Calculated properties

compound & system & method & remark & energy of reactive adsorption from the gas phase, negative for exothermic adsorption [eV] \\
\hline
Cl2/m-HfO2(-111) (clean surface) & coverage 0.76 per nm², reacted: split into Cl (on O) and Cl (on Hf), 1 Cl-Cl bond opened & r²SCAN+rVV10 & not checked against measurements; other products may be lower & -1.54 \\